First-principles data

At the HSE06 level, the P_S defect in stannite BeCu2SnS4 (1-in-16 replacement) shows a calculated largest energy gap near the Fermi level of 0.755 eV and a calculated energy separation between the highest filled and lowest empty states of 0.000 eV.